DFT results

SnPtRuSc in I-4m2, (100) surface, 10.7 Å thick
functional: PBEsol
vacuum work function: 4.0 eV